| formula | space group | case | method | remark | result |
|---|---|---|---|---|---|
| bare (110)-oriented tungsten surface | - | ordered monolayer of the carboxylic acid C7H6O2 (R-COOH → RCOO* + ½ H2, R = phenyl), 4.72 × 10¹⁴ molecules/cm², 2 per cell | r2SCAN+rVV10 on rev-vdW-DF2 geometries | this kind of calculation missed its lab check; such changes were mostly too negative | work function shift ΔΦ on coating -2.18 eV |
| bixbyite In2O3 | - | In-vacancy-assisted migration of In-site Y, path: the lowest for long-range travel, charge -3 | DFT-r2SCAN | a rival form or path lies close; not checked against measurements | lowest principal component of the activation elastic dipole tensor, transition state minus the orientation average of the ground state (positive if the crystal expands) -11.5 eV; ΔP_2 (ΔP_1 ≤ ΔP_2 ≤ ΔP_3), principal values of the saddle-point elastic dipole minus the orientation-averaged ground-state dipole, positive = expansive -0.8 eV; largest principal value of the saddle-point elastic dipole tensor relative to the orientationally averaged ground-state dipole tensor (positive for lattice expansion) 8.4 eV |
| AlN | P6_3mc | ordered alloy with S substituting for 1 of 8 N atoms, WZ structure, P3m1 Al8N7S cell, charge state q = 0 | RPBE | - | average lattice parameter a referred to the host unit cell 3.228 angstrom; mean cell parameter c, normalised to the host cell 5.234 angstrom |
| amorphous ternary oxide containing gallium and zinc in a mole ratio of 1 to 1 | - | Zn atom (bonded to 4 O at 1.89 to 2.12 Å), defect-free, melt-quenched sample 2 | DFT-r2SCAN | such values missed their lab check; a learned potential made the glass | ⁶⁷Zn quadrupole coupling C_Q (eQV_zz/h) -17.5 MHz; electric field gradient asymmetry parameter 0.46 |
| bcc Mo Σ17(530)/[001] symmetric tilt GB with P solute atoms | - | interstitial occupancy, solute areal density of 3.46×10¹⁴ cm⁻² | r2SCAN + Landauer transport | this method missed its lab check on pure metals' clean boundaries; the solute changed the boundary's structure; may not be converged | solute-induced increase in specific grain boundary resistance 0.085 fΩ m²; AR 0.946 fΩ m²; average electron reflection coefficient 53.1 %; G/A (Landauer) 0.5619 ×10¹⁵ S/m² |
| Pt2Si | I4/mmm | chemical (antisite) disorder, S_LRO = 0.75, versus 1 for the ordered crystal and 0 for random site occupancy | r2SCAN on PBEsol geometries | even the perfect host changes shape in PBEsol, so it may not keep this structure; the lattice partly rebuilt itself on relaxing; a cell changed shape, which a film might not allow | approximate Si share of the projected DOS at the Fermi level 9 %; approximate Pt share of the projected DOS at the Fermi level 91 % |
| polar o-ZrO2 with 6.25% of the cations replaced by Sc and 1.56% of the O sites left vacant as compensation | - | (001)-oriented film at -2% biaxial strain, single Zr30Sc2O63 special quasirandom structure | r2SCAN+rVV10 | - | mean net Bader charge of Sc 2.11 e; mean net Bader charge of Zr 2.68 e; mean net Bader charge of O -1.34 e |
| pristine α-Al2O3(0001) | - | ordered monolayer of the sulfonic acid C12H26O3S (R-SO3H → RSO3* + H*, R = dodecyl, H* on a surface anion), 3.41 × 10¹⁴ molecules/cm², 2 per cell | r2SCAN+rVV10 on rev-vdW-DF2 geometries | this kind of calculation missed its lab check; such changes were mostly too negative | work function shift ΔΦ on coating (vacuum-level step, excluding band bending) -0.06 eV |
| Sb adatom on free-standing monolayer black phosphorus | - | - | r2SCAN+rVV10 | - | stable charge state at midgap Fermi level 0.00 e |
| NH2-functionalized Si(100)-(2×1) with one NH2/H pair on each dimer, identically oriented throughout the row | - | reaction N-H* + MgCp2 → N-Mg(C5H5)* + CpH (first ligand exchange), computational cell spanning 1.18 nm^2 | RPBE//r2SCAN+rVV10 | not checked against measurements; a ligand has slipped in that state | reactant adsorption energy (negative if bound) 0.40 eV |
| dissociation of adsorbed MoCl5 into adsorbed MoCl4 and Cl on Mo/N-terminated β-Mo2N(001) | - | - | harmonic transition-state theory on RPBE//rev-vdW-DF2 | it probably has a faster way to split | log10(k_1/s⁻¹), forward step, T = 200 °C 9.1; log10(k_1/s⁻¹), forward step, T = 300 °C 9.8; log10(k_1/s⁻¹), forward step, T = 400 °C 10.2; log10 of the backward rate constant in site⁻¹ s⁻¹ at 300 °C and unit coverages 2.3; log₁₀ of the surface reaction probability per collision from the gas phase at 300 °C 0.0 |
| ferroelectric orthorhombic HfO2 | - | Ti_Hf center, energetically preferred configuration in each charge state | DFT-r2SCAN | not checked against measurements | (0/-) thermodynamic transition level above the valence band edge 3.28 eV; pressure coefficient of the (0/-1) transition level relative to the valence band maximum 17 meV/GPa; d(E_C − E_T)/dp, 0/-1 level -6 meV/GPa |
| bare (0001)-oriented ruthenium surface | - | Mo atom (in Cl2MoO; bonded to O and 2 Cl, and to 2 Ru of the surface) of the adsorbed product of the step MoO2Cl2 → MoOCl2* + O*, adsorbate coverage of 0.99 per nm² | r2SCAN ΔSCF on r2SCAN+rVV10 geometries | not checked against measurements; the product may have lower forms; less sure for a transition metal in a compound | Mo 3d5/2 core-level shift relative to Mo bonded to 2 O and 2 Cl in gas-phase MoO2Cl2 after adding the work function of the adsorbate-free surface -5.55 eV; Mo 3d5/2 initial-state CLS (vs. Mo bonded to 2 O and 2 Cl in gas-phase MoO2Cl2, adsorbate-free surface work function added) -1.54 eV; final-state (screening) part of the Mo 3d5/2 shift (relative to Mo bonded to 2 O and 2 Cl in gaseous MoO2Cl2, after adding the adsorbate-free surface's work function) -4.01 eV |
| gaseous ZnClBr | - | name: bromochlorozinc | r2SCAN-D4//ωB97X-D3(BJ) | not checked against measurements | adiabatic ionisation potential (AIP) 10.69 eV; vertical EA 0.39 eV; adiabatic electron affinity (EA_a) 1.26 eV; first VDE of the corresponding monoanion 2.49 eV |
| oxidation of the Si–H bond in the SiGe cluster model SiH2(GeH3)–H by H2O2 in aqueous solution | - | stepwise oxidation mechanism, 3 additional explicit waters, etchant concentration 1 mol/L | ωB97M-V/SMD//B3LYP-D4 | this method missed its lab check | Gibbs free energy of the reactant complex relative to the separated reactants at 25 °C 28.9 kJ mol⁻¹; ΔG(separated reactants → intermediate adduct) at 25 °C 104.6 kJ mol⁻¹; relative Gibbs energy of TS2 at 25 °C (forming H–O, breaking Si–H and O–O, separated reactants = 0) 140.3 kJ mol⁻¹; Gibbs free energy of the product complex relative to the separated reactants at 25 °C -392.0 kJ mol⁻¹ |
| MnP-type NiSi(010) with one adsorbed Ta atom per cell | - | 114 Å² surface cell | PBEsol + Boltzmann transport | the same calculation in r2SCAN missed its lab check on pure metals | surface diffuseness 1 − p (0 = fully specular) 0.904; surface-scattering contribution to the resistivity–thickness product per surface, thick-film limit, averaged over current directions 19.66 μΩ cm nm; (ρ − ρ_bulk)·d per surface of a thick film, current parallel to [100] 14.74 μΩ cm nm; (ρ − ρ_bulk)·d per surface of a thick film, current parallel to [001] 24.57 μΩ cm nm; diffuse surface scattering cross section per defect 58.2 Å²; increase in ρt over the clean surface, normalized to 1 defect per nm² 12.65 μΩ cm nm |
| boron at the coincidence-lattice interface of molybdenum (110) with the titanium-terminated (111) face of TiN | - | A = 0.98 nm² per solute, coincidence lattice of 14:13 surface meshes, azimuthal rotation 0.8°, TiN strained by 0.2% and -2.7% | DFT-r2SCAN | not checked against measurements; an idealized interface, with no sites tried inside the TiN | E_seg^FS, interstitial solute from bulk Mo to the Mo fracture surface (negative = bound) -1.77 eV |
| a-Ta2O5 with a surface OH coverage of 4.7 per nm² | - | reaction O-H* + HfCl4 → O-HfCl3* + HCl at a full inhibitor layer of butanethiol (bound by BuSH + OH* → C4H9S* + H2O; 3.1 per nm²), 1.27 nm² periodic slab model | r2SCAN+rVV10 | not checked against measurements; an unconfirmed saddle; one patch of a glass that a learned potential made; the slab has a lower form | transition-state energy relative to the separated reactants -0.68 eV; transition-state energy relative to the adsorbed state 0.87 eV; shift of the transition-state energy by the inhibitor, inhibited less uninhibited surface, each at its best site 0.70 eV |
| Ru at the coincidence interface of Cu(111) with two sheets of graphene | - | one solute atom per 0.66 nm², matched at 12:13 surface cells, rotated by 16.1°, graphene strained by -1.5% and -1.5% | RPBE+D4 | not checked against measurements; an idealized interface, with no sites tried inside the graphene | E_seg,min (from a bulk Cu substitutional site, negative if bound) 0.12 eV |
| gaseous MoO2H2 | - | name: dihydridodioxomolybdenum | binary-encounter-Bethe (BEB) theory on Hartree-Fock orbitals with an ωB97M-V threshold | not checked against measurements; Hartree-Fock's electronic state may differ from DFT's | total electron ionization (EI) cross-section maximum 7.11 Å²; electron energy E_max at peak ionization cross section 91 eV |
| the reaction Pt(CH3)2* + O* → Pt(CH2)(CH3)* + OH* on Pt(111) | - | - | harmonic transition-state theory on rev-vdW-DF2 | this method missed its lab check on barriers | 200 °C forward rate constant per site at unit coverages, log10(k/s⁻¹) 1.4; 300 °C forward rate constant per site at unit coverages, log10(k/s⁻¹) 3.2; 400 °C forward rate constant per site at unit coverages, log10(k/s⁻¹) 4.5; log10 of the backward rate constant in site⁻¹ s⁻¹ at 300 °C and unit coverages 1.6 |
| gas-phase dissociative electron attachment e⁻ + BMe2(NSi2H6) → BMe2 + NSi2H6⁻ | - | - | PBE0-D3(BJ)//ωB97X-D3(BJ) | not checked against measurements | E_th (thermochemical, 0 K) 2.73 eV |
| Al-doped rutile TiO2 with 2 Al replacing Ti and 1 O vacancy per 8 formula units | - | (001) epilayer, +2% biaxial strain, most stable atomic arrangement identified, sp. gr. Cm, ideal rutile crystal axes chosen so that a ≤ b | DFT (LDA) | the same calculation in PBEsol on the r2SCAN+rVV10 structure missed its lab check | clamped-ion permittivity ε_∞,a 5.45; ε_∞ (E ∥ b) 5.45; clamped-ion dielectric constant in the c direction 6.50 |
| the gas-phase oxidative addition Pt(CH3)2(CO)2 + H2 → PtH2(CH3)2(CO)2 | - | - | PW6B95-D3(BJ)//ωB97X-D3(BJ) | the same calculation in ωB97M-V missed its lab check on transition metals' reaction enthalpies | ΔH_rxn at 298 K 79.8 kJ mol⁻¹ |
| β-Si3N4(0001) with 6.0 × 10¹⁴ cm⁻² OH and 6.0 × 10¹⁴ cm⁻² NH | - | reaction O-H* + butanal → O-(butanal·H)*, 1.50 nm² periodic slab model | r2SCAN+rVV10 | this method missed its lab check on barriers; an unconfirmed saddle; the slab has a lower form | transition-state energy relative to the adsorbed state 0.73 eV; transition-state energy relative to the separated reactants -0.05 eV |
| zinc-blende GeSi | F-43m | Mg on Ge's site | r2SCAN with HSE06 band edges | a charge may not be stable | (0/-) thermodynamic transition level above the valence band edge 0.42 eV; (0/-) thermodynamic transition level below the conduction band edge 0.67 eV |
| As2Se3 | C2/m | W on As's site, on the 4i site with 6 Se neighbours at a mean 2.68 Å | DD-RSH-CAM | spin-orbit coupling matters here, and is left out; less sure for a partly filled d or f shell; this method missed its lab check | (+/-) thermodynamic transition level above the valence band edge 0.77 eV; (+/-) thermodynamic transition level below the conduction band edge 0.17 eV |
| T-phase (P4mm) PbTiO3 (001) layer between two grounded Pt (001) contacts | - | 17 cation planes thick, ending in PbO, fcc Pt strained to fit the film, abrupt single-domain model | PBEsol with a finer k-mesh on r2SCAN+rVV10 geometries | the same calculation in r2SCAN+rVV10 missed its lab check; includes any change in the interface's bonding | n-type SBH difference between polarization states (away from minus toward the electrode) 0.39 eV |
| the aqueous conversion of [Pd(NH2OH)(OH)(H2O)2]⁺ (square planar, singlet, ligand bound by 1 amine N, protonated at O on N) to [Pd(NH2O)(H2O)2]⁺ (square planar, singlet, ligand bound by 1 O on N and 1 amine N) | - | balanced by liquid water; ligand, in any protonation state: hydroxylamine | ωB97M-V/SMD//B3LYP-D4 with no outer waters | not checked against measurements | change in standard Gibbs free energy at 25 °C 2.2 kJ mol⁻¹ |
| gas-phase DEA reaction RuOCl + e⁻ → RuCl + O⁻ | - | - | B2GP-PLYP-D3(BJ)//ωB97X-D3(BJ) | not checked against measurements; a ground state's spin is unsure | E_th (thermochemical, 0 K) 3.50 eV |
| NiBi2 | C2/m | relaxed using the r2SCAN functional, b the shortest axis and a the longest | HSE06 + Boltzmann transport with a constant mean free path | the same calculation in r2SCAN missed its lab check; the mean Hall coefficient's sign depends on the scattering that is assumed | low-field ordinary Hall constant at 295 K, averaged over field directions (positive if hole-like) -1.68 ×10⁻¹⁰ m³/C |
| gaseous CuBr | - | name: copper monobromide | ωB97M-V//ωB97X-D3(BJ) | not checked against measurements; includes a large, rough spin-orbit shift | adiabatic ionisation potential (AIP) 9.48 eV |